Computed values

amorphous In-Zn-O with In:Zn = 1:1, In atom (neighbours O at 2.05, 2.07, 2.09 and 2.13 Å; nearest metal In at 3.11 Å; 2.18 Å from the defect) at an O vacancy (charge +1; the missing O was bonded to 3 In; nearest metals In at 2.2 Å, In at 2.2 Å, In at 2.4 Å, Zn at 3.2 Å and Zn at 3.4 Å) by HSE06 on r2SCAN geometries (remark: not checked against measurements; a learned potential made the glass; it may ionize in a larger cell; this method's Ga and In couplings were 30 to 70% too small in two measured radicals; the isotropic part lacks core polarization; this form is never the stable one in HSE06) → isotropic hyperfine interaction with the indium-115 nucleus 1252 MHz, ¹¹⁵In hyperfine coupling tensor principal component (smallest in magnitude) 1209 MHz, ¹¹⁵In hyperfine coupling tensor principal component (intermediate in magnitude) 1215 MHz, ¹¹⁵In hyperfine interaction along the principal axis of strongest coupling 1331 MHz
intermediate of the gas-phase ligand exchange Ti(CH3CH(CH3)O)4 + AlH3 → TiH(CH3CH(CH3)O)3 + AlH2(CH3CH(CH3)O), singlet, both breaking and forming bonds present by PW6B95-D3(BJ)//ωB97X-D3(BJ) (remark: not checked against measurements) → enthalpy relative to the separated reactants at 298 K -147.8 kJ/mol
In-doped layered hexagonal AlN (16.7% of cation sites, layers held flat), -2% biaxial strain relative to the wurtzite phase's (0001) plane, one Al₄₀In₈N₄₈ SQS cell by HSE06 on r2SCAN+rVV10 geometries (remark: this method missed its lab check) → computed band gap (counting any defect levels) 3.85 eV
a-In-Ga-Zn-O (In:Ga:Zn = 1:2:1) containing an H_i defect by HISS (remark: a learned potential made the glass; not checked against measurements; some of its traps are shallow in r2SCAN, and may ionise in a larger cell) → SD over sites of E(OH beside 2 trapped e⁻) − E(hydride) at q = -1 0.42 eV
amorphous mixed oxide of indium, gallium and zinc in the atomic proportions 3:2:1, O atom (bonded to 3 In and 1 Zn; 2.55 Å from the defect) at interstitial H (charge +1; as a hydroxyl; nearest metals In at 2.5 Å, In at 2.7 Å, In at 2.7 Å, In at 2.9 Å and Ga at 2.9 Å) by HSE06 on r2SCAN geometries (remark: such values missed their lab check; a learned potential made the glass) → C_Q (e²qQ/h) of ¹⁷O 3.45 MHz
Lu-doped wurtzite Al₀.₈₃Sc₀.₁₇N with Lu on 12.5% of cation sites, stress-free, single Al₃₄Sc₈Lu₆N₄₈ special quasirandom structure, lowest-barrier path found without constraints for polarization reversal in 48 formula units by DFT (r2SCAN) (remark: not checked against measurements) → polarization reversal barrier 54.9 meV per formula unit
methylated amorphous SiO2 (a model of SiOCH), with 2.8 Si-CH3 and 1.4 OH per nm², carrying the product of O-H* + Ru(tmm)(CO)3 → O-Ru(CO)3(tmm·H)*, reaction Ru(CO)3(tmm·H)* + H2 → Ru(CO)2(tmm·H)(H2)* + CO, 1.45 nm² cell, gas at 10 Pa by transition-state theory on optB88-vdW//r2SCAN+rVV10 (remark: not checked against measurements; a lower path may exist; one patch of a glass that a learned potential made; the precursor's own reaction is doubtful; the slab may have a lower form; with estimated vibrations) → log10 of the rate constant from the adsorbed state in s⁻¹ at 250 °C -5.0
interstitial O in amorphous In-Zn oxide (In:Zn = 2:1), at a site where it rests at charge 0 as a peroxide ion, with O bonded to In at 2.11 Å, In at 2.23 Å, and O bonded to Zn at 1.97 Å, In at 2.20 Å by DD-PBE0 (remark: a learned potential made the glass; not checked against measurements, and a related check on crystals missed; one site in one model) → (0/2−) defect level below the bottom of the conduction band 0.64 eV, (0/2−) defect level above the top of the valence band 1.97 eV
bare TiN(100) slab, reaction Ru(dmbd)(CO)3 → Ru(dmbd)(CO)2* + CO* (Ru(dmbd)(CO)3 = tricarbonyl(2,3-dimethylbutadiene)ruthenium) at a full inhibitor layer of 3-hexyne (bound by hexyne → C6H9* + ½ H2; 2.8 per nm²), slab cell with a surface area of 1.78 nm² by r2SCAN+rVV10 (remark: not checked against measurements; an unconfirmed saddle; its electronic state is in doubt) → activation energy from the adsorbed state 2.14 eV
amorphous In2O3, In atom (bonded to 6 O; 3.86 Å from the defect) at an O vacancy (charge +2; the missing O was bonded to 3 In; nearest metals In at 2.1 Å, In at 2.5 Å, In at 3.3 Å, In at 3.4 Å and In at 3.5 Å) by HSE06 on r2SCAN geometries (remark: such values missed their lab check, which had only other elements; a learned potential made the glass; includes a lasting rearrangement of the glass) → C_Q (e²qQ/h) of ¹¹⁵In 173 MHz
gas-phase ion-pair formation e⁻ + V(O)Me → VMe⁺ + O⁻ + e⁻ by r2SCAN-D4//ωB97X-D3(BJ) (remark: not checked against measurements; a structure keeps a stray imaginary mode) → thermodynamic threshold (T = 0 K) 12.05 eV
Hf2Si (I4/mcm), Si vacancy by r2SCAN + defect scattering theory (remark: not checked against measurements) → orientationally averaged specific residual resistivity (dilute limit) 23.3 μΩ cm per at.%, Δρ_0,a/c in the dilute limit 28.0 μΩ cm per at.%, specific residual resistivity along the c axis (dilute limit) 13.9 μΩ cm per at.%
clean W(110) surface, surface W atom (bonded to 10 W, and to O and C of the adsorbate; level with the adsorbate-free surface's top heavy atom; one of 3 alike) beside intact adsorbed Mo(CO)6, adsorbate coverage of 0.88 per nm² by PBEsol ΔSCF on r2SCAN+rVV10 geometries (remark: its lab check passed, but had no case like this; at best metastable, as a reacted form is lower) → W 4f7/2 core-level binding energy (CLBE, Fermi-level reference, aligned to one measured peak) 31.35 eV, W 4f7/2 CLS relative to the substrate component -0.04 eV
glassy InGaZnO₄, O atom (bonded to 2 Ga and 1 Zn; to 1 In, 2 Ga and 1 Zn without the defect; 2.80 Å from the defect) at an O vacancy (charge 0; the missing O was bonded to 1 In, 1 Ga and 1 Zn; nearest metals In at 1.6 Å, Ga at 1.6 Å, Zn at 2.7 Å, Zn at 3.1 Å and Ga at 3.4 Å) by DFT (r2SCAN) (remark: such values missed their lab check; a learned potential made the glass) → C_Q (e²qQ/h) of ¹⁷O -3.81 MHz, quadrupole asymmetry parameter η 0.70
bare Ru(0001), reaction Ru(dmbd)(CO)3 → Ru(dmbd)(CO)2* + CO* (Ru(dmbd)(CO)3 = tricarbonyl(2,3-dimethylbutadiene)ruthenium) at a full inhibitor layer of butanal (bound by butanal → C4H7O* + ½ H2; 3.8 per nm²), less one molecule per cell,, 1.57 nm² cell by optB88-vdW//r2SCAN+rVV10 (remark: not checked against measurements; the inhibitors move aside, over an unknown barrier) → energy change of reaction from isolated reactants to adsorbed products -2.53 eV
gas-phase ion-pair formation e⁻ + MoCl(NCMe) → Mo(NCMe)⁺ (rearranged) + Cl⁻ + e⁻, NCMe: acetonitrile by CCSD(T)//ωB97X-D3(BJ) (remark: not checked against measurements; a ground state's spin is unsure) → thermodynamic threshold (T = 0 K) 6.60 eV
c-elemental silicon, Sb–Se complex (Sb_Si–Se_Si), overall spin moment 0 μB when the defect charge is +1, 1 μB when it is 0 by HISS + one-dimensional multiphonon theory with HSE06 coupling (remark: it has rearranged away from the named sites; from an extrapolated curve; such values missed their lab check badly, and real capture can be far faster) → direct non-radiative multiphonon capture cross-section for electrons at 300 K, defect initially in charge state +1 2.7e-14 cm²
clean a-HfO₂ surface, reaction MoO2Cl2 → MoO2Cl* + Cl* at a full inhibitor layer of butanethiol (bound by BuSH → C4H9S* + H*; 0.8 per nm²), slab cell with a surface area of 1.19 nm² by optB88-vdW//r2SCAN+rVV10 (remark: not checked against measurements; an unconfirmed saddle; one patch of a glass that a learned potential made) → apparent activation energy relative to the separated reactants -1.27 eV, activation energy from the adsorbed state 1.01 eV
fcc copper, diffusion of Cu-site vanadium via Cu vacancies, path: the lowest for long-range travel by DFT (r2SCAN) (remark: the same calculation in PBEsol missed its lab check) → ΔP_min, lowest principal value of the transition-state elastic dipole tensor less the orientational average of the ground-state one (P > 0 for expansion) -1.3 eV, ΔP_2 (ΔP_1 ≤ ΔP_2 ≤ ΔP_3), principal values of the saddle-point elastic dipole minus the orientation-averaged ground-state dipole, positive = expansive 0.6 eV, highest principal value of the activation elastic dipole tensor (saddle point minus orientation-averaged ground state, positive for expansion) 5.9 eV
beta-trisilicon tetranitride (P6₃/m), Si-site Sn (Sn_Si), q = -2, Sn relaxed into a vacancy–Sn_i-like complex, phonon–electron scattering omitted, n_def = 1 × 10^20 cm^-3 by r2SCAN + T-matrix and Boltzmann transport (remark: this method missed its lab check on dopants that give free carriers; this method makes the pure crystal's conductivity far too high) → mean phonon-defect scattering rate at 2 THz (mass perturbation only) 1.8 ns⁻¹, mean phonon-defect scattering rate at 3 THz (mass perturbation only) 17 ns⁻¹, mean phonon-defect scattering rate at 4 THz (mass perturbation only) 68 ns⁻¹, mean phonon-defect scattering rate at 6 THz (mass perturbation only) 190 ns⁻¹, mean phonon-defect scattering rate at 8 THz (mass perturbation only) 90 ns⁻¹, mean phonon-defect scattering rate at 12 THz (mass perturbation only) 66 ns⁻¹
gaseous MoO2Et, name: ethyldioxomolybdenum by ωB97M-V without VV10//ωB97X-D3(BJ) (remark: not checked against measurements) → orientationally averaged static electronic polarizability 10.3 Å3
MnP-type nickel monosilicide (Pnma), Si-site Al (Al_Si) by DFT (PBEsol) (remark: not checked against measurements) → defect relaxation volume 1.6 Å3, slope of the defect formation energy versus biaxial strain in the (001) plane (tensile positive) -21 meV/%, formation energy change per unit tensile strain under [100] uniaxial stress -5 meV/%
gas-phase reaction NiCl2 → NiCl + Cl by a collision-limit estimate on ωB97M-V//PBE0-D3(BJ) with Lindemann falloff (remark: not checked against measurements) → upper-limit log10 k (k in s⁻¹) at 300 °C with 100 Pa of N₂ as bath gas -21.5
gaseous RuH2F, name: fluorodihydridoruthenium by binary-encounter-Bethe (BEB) theory on Hartree-Fock orbitals with an ωB97M-V threshold (remark: not checked against measurements; Hartree-Fock's electronic state may differ from DFT's; a species has a lower, rearranged form) → electron collisional ionisation rate coefficient in a Maxwellian plasma with kT_e = 2 eV 1.8e-16 m³/s, electron collisional ionisation rate coefficient in a Maxwellian plasma with kT_e = 3 eV 1.4e-15 m³/s, electron collisional ionisation rate coefficient in a Maxwellian plasma with kT_e = 5 eV 9.2e-15 m³/s, electron collisional ionisation rate coefficient in a Maxwellian plasma with kT_e = 10 eV 4.8e-14 m³/s